| formula | case | theory | remark | vertical ionization energy [eV] | adiabatic ionization energy [eV] | vertical electron affinity [eV] | adiabatic electron affinity [eV] | anion vertical detachment energy [eV] |
|---|---|---|---|---|---|---|---|---|
| gaseous Ru(allyl)(CO)2 | name: (allyl)dicarbonylruthenium | B2GP-PLYP-D3(BJ)//ωB97X-D3(BJ) | not checked against measurements | 8.61 | 7.26 | 1.97 | 2.19 | 2.30 |